Relaxed structures from a DFT study of these cases:
- a layer of atomic F on the Ni-terminated δ-Ni2Si(100) surface; axes b < a < c, 5.7 F atoms/nm²
- subsurface interstitial F under the Ni-terminated δ-Ni2Si(100) surface; axes b < a < c
- inward diffusion of F at the Ni-terminated δ-Ni2Si(100) surface; axes b < a < c
- outward diffusion of F at the Ni-terminated δ-Ni2Si(100) surface; axes b < a < c
- the transition state for diffusion of F into the Ni-terminated δ-Ni2Si(100) surface; axes b < a < c

They can include metastable forms, forms that only their symmetry keeps from distorting, and reference structures, such as a clean host or a free molecule. Many lattices were held, and may come from another functional. Learned potentials proposed many of the starting structures, and made any amorphous part.

A slab (3 F, 40 Ni and 20 Si atoms), relaxed in rev-vdW-DF2 with the first 24 atoms held:
63
Lattice="7.9554 0 0 -3.4654 6.5672 0 0 0 25.6" pbc="T T F"
Ni 0.833 1.489 5.5
Ni -0.9 4.773 5.5
Ni 3.056 2.662 6.145
Ni 1.323 5.945 6.145
Si 6.811 0.446 6.372
Si 5.078 3.729 6.372
Si 2.833 0.446 6.732
Si 1.101 3.729 6.732
Ni -0.922 2.662 6.958
Ni -2.655 5.945 6.958
Ni 4.811 1.489 7.603
Ni 3.078 4.773 7.603
Ni 1.412 1.794 8.006
Ni -0.321 5.078 8.006
Ni 7.145 0.622 8.652
Ni 5.412 3.905 8.652
Si 3.39 2.838 8.878
Si 1.657 6.122 8.878
Si -0.588 2.838 9.238
Si -2.321 6.122 9.238
Ni 3.167 0.622 9.464
Ni 1.434 3.905 9.464
Ni 5.39 1.794 10.109
Ni 3.657 5.078 10.109
Ni 0.819 1.482 10.532
Ni -0.915 4.765 10.536
Ni 3.043 2.656 11.125
Ni 1.314 5.941 11.153
Si 6.804 0.443 11.391
Si 5.071 3.726 11.404
Si 2.82 0.446 11.753
Si 1.093 3.72 11.754
Ni -0.921 2.661 12.012
Ni -2.655 5.948 12.012
Ni 4.779 1.51 12.574
Ni 3.077 4.736 12.575
Ni 1.388 1.783 13.037
Ni -0.36 5.058 13.025
Ni 7.149 0.625 13.644
Ni 5.392 3.895 13.675
Si 1.626 6.106 13.827
Si 3.391 2.84 13.974
Si -0.647 2.819 14.325
Si -2.371 6.085 14.325
Ni 3.107 0.616 14.455
Ni 1.395 3.861 14.455
Ni 5.309 1.678 15.006
Ni 3.515 5.079 15.006
Ni -0.74 4.859 15.531
Ni 0.899 1.525 15.646
Ni 1.281 5.926 16.071
Ni 3.053 2.663 16.229
Si 6.846 0.466 16.622
Ni -1.094 2.753 16.612
Ni -2.679 5.756 16.612
Si 2.769 0.412 16.916
Si 1.034 3.698 16.916
Ni 4.87 1.427 17.314
Ni 3.058 4.861 17.315
Si 4.986 3.684 17.633
F 2.607 0.295 18.56
F 0.857 3.627 18.561
F 5.2 3.801 19.259

A slab (3 F, 40 Ni and 20 Si atoms), relaxed in rev-vdW-DF2 with the first 24 atoms held:
63
Lattice="7.9554 0 0 -3.4654 6.5672 0 0 0 25.6" pbc="T T F"
Ni 0.833 1.489 5.5
Ni -0.9 4.773 5.5
Ni 3.056 2.662 6.145
Ni 1.323 5.945 6.145
Si 6.811 0.446 6.372
Si 5.078 3.729 6.372
Si 2.833 0.446 6.732
Si 1.101 3.729 6.732
Ni -0.922 2.662 6.958
Ni -2.655 5.945 6.958
Ni 4.811 1.489 7.603
Ni 3.078 4.773 7.603
Ni 1.412 1.794 8.006
Ni -0.321 5.078 8.006
Ni 7.145 0.622 8.652
Ni 5.412 3.905 8.652
Si 3.39 2.838 8.878
Si 1.657 6.122 8.878
Si -0.588 2.838 9.238
Si -2.321 6.122 9.238
Ni 3.167 0.622 9.464
Ni 1.434 3.905 9.464
Ni 5.39 1.794 10.109
Ni 3.657 5.078 10.109
Ni 0.82 1.482 10.532
Ni -0.915 4.765 10.536
Ni 3.044 2.657 11.125
Ni 1.315 5.941 11.153
Si 6.805 0.443 11.392
Si 5.072 3.726 11.406
Si 2.821 0.446 11.753
Si 1.095 3.721 11.755
Ni -0.919 2.662 12.013
Ni -2.654 5.949 12.013
Ni 4.78 1.511 12.575
Ni 3.079 4.737 12.576
Ni 1.391 1.784 13.037
Ni -0.356 5.062 13.025
Ni 7.152 0.627 13.645
Ni 5.396 3.898 13.676
Si 1.629 6.109 13.83
Si 3.395 2.842 13.976
Si -0.643 2.822 14.325
Si -2.366 6.088 14.325
Ni 3.111 0.619 14.457
Ni 1.399 3.864 14.454
Ni 5.314 1.682 15.006
Ni 3.52 5.081 15.007
Ni -0.734 4.864 15.529
Ni 0.904 1.53 15.646
Ni 1.285 5.929 16.074
Ni 3.058 2.668 16.232
Si 6.852 0.472 16.614
Ni -1.086 2.76 16.613
Ni -2.67 5.76 16.613
Si 2.776 0.415 16.92
Si 1.04 3.706 16.922
Ni 4.879 1.433 17.315
Ni 3.066 4.868 17.315
Si 4.995 3.689 17.638
F 2.619 0.307 18.564
F 0.864 3.642 18.567
F 5.208 3.808 19.264

A slab (3 F, 40 Ni and 20 Si atoms), relaxed in rev-vdW-DF2 with the first 24 atoms held:
63
Lattice="7.9554 0 0 -3.4654 6.5672 0 0 0 25.6" pbc="T T F"
Ni 0.833 1.489 5.5
Ni -0.9 4.773 5.5
Ni 3.056 2.662 6.145
Ni 1.323 5.945 6.145
Si 6.811 0.446 6.372
Si 5.078 3.729 6.372
Si 2.833 0.446 6.732
Si 1.101 3.729 6.732
Ni -0.922 2.662 6.958
Ni -2.655 5.945 6.958
Ni 4.811 1.489 7.603
Ni 3.078 4.773 7.603
Ni 1.412 1.794 8.006
Ni -0.321 5.078 8.006
Ni 7.145 0.622 8.652
Ni 5.412 3.905 8.652
Si 3.39 2.838 8.878
Si 1.657 6.122 8.878
Si -0.588 2.838 9.238
Si -2.321 6.122 9.238
Ni 3.167 0.622 9.464
Ni 1.434 3.905 9.464
Ni 5.39 1.794 10.109
Ni 3.657 5.078 10.109
Ni 0.839 1.491 10.518
Ni -0.891 4.78 10.529
Ni 3.054 2.662 11.147
Ni 1.33 5.949 11.156
Si 5.094 3.74 11.349
Si 6.828 0.452 11.355
Si 2.839 0.445 11.759
Si 1.102 3.735 11.756
Ni -0.908 2.67 11.992
Ni -2.631 5.957 12.008
Ni 4.808 1.494 12.589
Ni 3.083 4.775 12.588
Ni 1.36 1.779 13.016
Ni -0.343 5.057 13.048
Ni 7.177 0.626 13.58
Ni 5.368 3.891 13.574
Si 3.301 2.806 13.806
Si 1.645 6.1 13.897
Si -0.647 2.828 14.321
Si -2.354 6.079 14.365
Ni 3.133 0.629 14.454
Ni 1.41 3.874 14.496
Ni 5.441 1.516 15.052
Ni 3.513 5.24 15.066
Ni 0.797 1.492 15.611
Ni -0.716 4.856 15.564
F 4.702 3.456 15.689
Ni 2.874 2.645 16.201
Ni 1.334 5.901 16.191
Ni -1.095 2.743 16.707
Si 2.818 0.432 16.801
Ni -2.618 5.827 16.807
Si 6.786 0.441 16.857
Si 1.002 3.709 17.001
Ni 4.775 1.487 17.493
Ni 3.16 4.782 17.467
Si 5.193 3.776 18.034
F 0.918 3.661 18.655
F 5.618 3.973 19.597

A slab (3 F, 40 Ni and 20 Si atoms), relaxed in rev-vdW-DF2 with the first 24 atoms held:
63
Lattice="7.9554 0 0 -3.4654 6.5672 0 0 0 25.6" pbc="T T F"
Ni 0.833 1.489 5.5
Ni -0.9 4.773 5.5
Ni 3.056 2.662 6.145
Ni 1.323 5.945 6.145
Si 6.811 0.446 6.372
Si 5.078 3.729 6.372
Si 2.833 0.446 6.732
Si 1.101 3.729 6.732
Ni -0.922 2.662 6.958
Ni -2.655 5.945 6.958
Ni 4.811 1.489 7.603
Ni 3.078 4.773 7.603
Ni 1.412 1.794 8.006
Ni -0.321 5.078 8.006
Ni 7.145 0.622 8.652
Ni 5.412 3.905 8.652
Si 3.39 2.838 8.878
Si 1.657 6.122 8.878
Si -0.588 2.838 9.238
Si -2.321 6.122 9.238
Ni 3.167 0.622 9.464
Ni 1.434 3.905 9.464
Ni 5.39 1.794 10.109
Ni 3.657 5.078 10.109
Ni 0.852 1.497 10.53
Ni -0.9 4.774 10.51
Ni 3.067 2.666 11.145
Ni 1.328 5.945 11.156
Si 6.834 0.457 11.322
Si 5.096 3.741 11.38
Si 2.833 0.463 11.762
Si 1.115 3.715 11.757
Ni -0.904 2.666 12.002
Ni -2.634 5.962 12.012
Ni 4.802 1.513 12.598
Ni 3.097 4.75 12.597
Ni -0.362 5.041 12.965
Ni 1.364 1.781 13.085
Ni 7.09 0.59 13.533
Ni 5.448 3.936 13.617
Si 1.543 6.049 13.748
Si 3.393 2.856 13.973
Ni 3.135 0.631 14.435
Si -0.638 2.794 14.353
Si -2.387 6.133 14.383
Ni 1.418 3.867 14.496
Ni 5.174 1.963 15.082
Ni 3.697 4.855 15.083
Ni -0.777 4.851 15.431
F 6.5 0.326 15.624
Ni 0.968 1.622 15.769
Ni 1.219 5.843 16.101
Ni 3.12 2.75 16.344
Ni -1.12 2.882 16.724
Si 2.871 0.472 16.783
Ni -2.537 5.775 16.807
Si 1.114 3.736 17.004
Si 7.189 0.693 17.293
Ni 4.9 1.345 17.503
Ni 3.079 5.028 17.474
Si 4.877 3.655 17.694
F 0.78 3.611 18.625
F 4.947 3.626 19.347

A slab (3 F, 40 Ni and 20 Si atoms), relaxed in rev-vdW-DF2 with the first 24 atoms held:
63
Lattice="7.9554 0 0 -3.4654 6.5672 0 0 0 25.6" pbc="T T F"
Ni 0.833 1.489 5.5
Ni -0.9 4.773 5.5
Ni 3.056 2.662 6.145
Ni 1.323 5.945 6.145
Si 6.811 0.446 6.372
Si 5.078 3.729 6.372
Si 2.833 0.446 6.732
Si 1.101 3.729 6.732
Ni -0.922 2.662 6.958
Ni -2.655 5.945 6.958
Ni 4.811 1.489 7.603
Ni 3.078 4.773 7.603
Ni 1.412 1.794 8.006
Ni -0.321 5.078 8.006
Ni 7.145 0.622 8.652
Ni 5.412 3.905 8.652
Si 3.39 2.838 8.878
Si 1.657 6.122 8.878
Si -0.588 2.838 9.238
Si -2.321 6.122 9.238
Ni 3.167 0.622 9.464
Ni 1.434 3.905 9.464
Ni 5.39 1.794 10.109
Ni 3.657 5.078 10.109
Ni 0.883 1.556 10.534
Ni -0.788 4.757 10.499
Ni 3.125 2.679 11.117
Ni 1.368 6.015 11.219
Si 6.855 0.505 11.312
Si 5.136 3.702 11.402
Si 1.118 3.796 11.707
Ni -2.575 5.899 11.676
Si 2.881 0.515 11.821
Ni -0.864 2.68 12.072
Ni 3.101 4.725 12.618
Ni 4.893 1.549 12.726
Ni 1.573 2.073 13.036
Ni -0.368 5.113 13.056
F 0.357 0.332 13.439
Ni 5.45 3.964 13.657
Si 1.64 6.074 13.804
Si 3.41 2.93 14.062
Si -0.61 2.908 14.387
Ni 3.155 0.67 14.495
Ni 1.429 3.938 14.644
Ni 6.783 0.739 14.741
Si -2.294 5.993 14.72
Ni 3.698 4.891 15.261
Ni 5.056 2.143 15.362
Ni -0.583 4.905 15.658
Ni 0.955 1.571 15.933
Ni 1.49 6.085 16.085
Ni 2.978 2.747 16.448
Ni -1.039 2.814 16.712
Si 2.942 0.456 16.855
Si 6.975 0.555 17.043
Ni -2.517 5.825 16.992
Si 1.062 3.907 17.095
Si 4.904 3.647 17.518
Ni 3.091 4.994 17.561
Ni 4.897 1.323 17.674
F 0.724 3.92 18.72
F 4.966 3.116 19.138

A slab (3 F, 40 Ni and 20 Si atoms), relaxed in rev-vdW-DF2 with the first 24 atoms held:
63
Lattice="7.9554 0 0 -3.4654 6.5672 0 0 0 25.6" pbc="T T F"
Ni 0.833 1.489 5.5
Ni -0.9 4.773 5.5
Ni 3.056 2.662 6.145
Ni 1.323 5.945 6.145
Si 6.811 0.446 6.372
Si 5.078 3.729 6.372
Si 2.833 0.446 6.732
Si 1.101 3.729 6.732
Ni -0.922 2.662 6.958
Ni -2.655 5.945 6.958
Ni 4.811 1.489 7.603
Ni 3.078 4.773 7.603
Ni 1.412 1.794 8.006
Ni -0.321 5.078 8.006
Ni 7.145 0.622 8.652
Ni 5.412 3.905 8.652
Si 3.39 2.838 8.878
Si 1.657 6.122 8.878
Si -0.588 2.838 9.238
Si -2.321 6.122 9.238
Ni 3.167 0.622 9.464
Ni 1.434 3.905 9.464
Ni 5.39 1.794 10.109
Ni 3.657 5.078 10.109
Ni 0.825 1.472 10.541
Ni -0.843 4.799 10.487
Ni 3.03 2.632 11.096
Ni 1.367 5.948 11.197
Si 6.832 0.472 11.314
Si 5.035 3.698 11.371
Si 1.079 3.707 11.729
Si 2.836 0.432 11.768
Ni -0.949 2.748 11.963
Ni -2.54 5.833 11.967
Ni 4.743 1.479 12.602
Ni 3.013 4.63 12.621
F 7.361 0.482 13.038
Ni 1.456 1.856 13.05
Ni -0.334 5.022 13.07
Ni 5.429 3.866 13.613
Si 3.343 2.783 13.95
Si 1.679 6.107 13.932
Si -0.661 2.791 14.396
Ni 3.138 0.516 14.46
Si -2.32 5.953 14.532
Ni 1.371 3.916 14.565
Ni 7.001 0.474 15.14
Ni 5.126 1.899 15.109
Ni 3.705 4.713 15.148
Ni 1.102 1.598 15.569
Ni -0.744 4.765 15.815
Ni 3.048 2.653 16.243
Ni 1.45 5.927 16.216
Ni -0.924 2.456 16.674
Si 2.911 0.407 16.816
Ni -2.687 6.042 16.808
Si 1.087 3.701 17.004
Si 6.663 0.319 17.413
Ni 4.803 1.633 17.5
Ni 3.344 4.626 17.493
Si 5.57 3.916 17.644
F 1.042 3.657 18.658
F -1.926 4.118 19.209

A slab (3 F, 40 Ni and 20 Si atoms), relaxed in rev-vdW-DF2 with the first 24 atoms held:
63
Lattice="7.9554 0 0 -3.4654 6.5672 0 0 0 25.6" pbc="T T F"
Ni 0.833 1.489 5.5
Ni -0.9 4.773 5.5
Ni 3.056 2.662 6.145
Ni 1.323 5.945 6.145
Si 6.811 0.446 6.372
Si 5.078 3.729 6.372
Si 2.833 0.446 6.732
Si 1.101 3.729 6.732
Ni -0.922 2.662 6.958
Ni -2.655 5.945 6.958
Ni 4.811 1.489 7.603
Ni 3.078 4.773 7.603
Ni 1.412 1.794 8.006
Ni -0.321 5.078 8.006
Ni 7.145 0.622 8.652
Ni 5.412 3.905 8.652
Si 3.39 2.838 8.878
Si 1.657 6.122 8.878
Si -0.588 2.838 9.238
Si -2.321 6.122 9.238
Ni 3.167 0.622 9.464
Ni 1.434 3.905 9.464
Ni 5.39 1.794 10.109
Ni 3.657 5.078 10.109
Ni 0.844 1.502 10.5
Ni -0.888 4.772 10.539
Ni 3.074 2.658 11.135
Ni 1.323 5.944 11.129
Si 6.813 0.465 11.312
Si 5.036 3.7 11.514
Si 1.161 3.736 11.746
Si 2.907 0.464 11.838
Ni -2.608 5.936 11.927
Ni -0.896 2.726 12.003
Ni 4.863 1.484 12.612
Ni 3.1 4.879 12.586
Ni 1.352 1.724 12.925
Ni -0.18 5.024 13.153
Ni 7.179 0.704 13.473
Ni 5.429 3.981 13.769
Si 1.731 6.088 14.052
Si -2.259 6.201 14.187
Si -0.559 2.933 14.32
F 2.692 2.864 14.34
Ni 3.24 0.587 14.51
Ni 5.599 1.703 15.043
Ni 3.702 5.588 15.161
Ni 1.156 4.055 15.281
Si 3.973 3.336 15.406
Ni 0.595 1.364 15.52
Ni -1.02 5.052 15.867
Ni 1.292 6.219 16.382
Ni -0.875 2.867 16.843
Si 2.725 0.524 16.876
Si 6.65 0.631 16.976
Ni 4.438 2.084 17.175
Ni 1.85 2.52 17.222
Ni 3.158 4.512 17.235
Ni -2.794 6.16 17.182
Si 0.695 4.418 17.632
Si 5.4 4.052 17.929
F 0.412 4.862 19.174
F 5.625 4.068 19.543

A slab (3 F, 40 Ni and 20 Si atoms), relaxed in rev-vdW-DF2 with the first 24 atoms held:
63
Lattice="7.9554 0 0 -3.4654 6.5672 0 0 0 25.6" pbc="T T F"
Ni 0.833 1.489 5.5
Ni -0.9 4.773 5.5
Ni 3.056 2.662 6.145
Ni 1.323 5.945 6.145
Si 6.811 0.446 6.372
Si 5.078 3.729 6.372
Si 2.833 0.446 6.732
Si 1.101 3.729 6.732
Ni -0.922 2.662 6.958
Ni -2.655 5.945 6.958
Ni 4.811 1.489 7.603
Ni 3.078 4.773 7.603
Ni 1.412 1.794 8.006
Ni -0.321 5.078 8.006
Ni 7.145 0.622 8.652
Ni 5.412 3.905 8.652
Si 3.39 2.838 8.878
Si 1.657 6.122 8.878
Si -0.588 2.838 9.238
Si -2.321 6.122 9.238
Ni 3.167 0.622 9.464
Ni 1.434 3.905 9.464
Ni 5.39 1.794 10.109
Ni 3.657 5.078 10.109
Ni 0.81 1.474 10.535
Ni -0.927 4.76 10.535
Ni 3.039 2.654 11.122
Ni 1.314 5.937 11.151
Si 6.804 0.44 11.401
Si 5.069 3.727 11.418
Si 1.087 3.712 11.75
Si 2.812 0.443 11.752
Ni -0.927 2.657 12.035
Ni -2.657 5.947 12.052
Ni 4.771 1.509 12.565
Ni 3.076 4.727 12.576
Ni 1.37 1.783 13.036
Ni -0.348 5.052 13.005
Ni 7.145 0.617 13.663
Ni 5.397 3.903 13.696
Si 1.634 6.1 13.812
Si 3.401 2.849 13.983
Ni 3.105 0.62 14.4
Si -0.668 2.805 14.36
Si -2.385 6.087 14.396
Ni 1.4 3.851 14.453
Ni 5.294 1.669 15.011
Ni 3.546 5.076 15.031
Ni -0.753 4.839 15.478
Ni 0.853 1.55 15.669
Ni 1.283 5.895 16.035
Ni 3.067 2.694 16.251
Si 6.805 0.474 16.619
Ni -1.213 2.759 16.645
Si 2.774 0.403 16.719
Ni -2.674 5.786 16.723
Si 0.991 3.692 16.874
Ni 3.026 4.874 17.341
Ni 4.772 1.341 17.368
Si 4.459 3.394 18.232
F 0.79 3.591 18.513
F -2.024 4.166 18.499
F 3.98 3.173 19.771
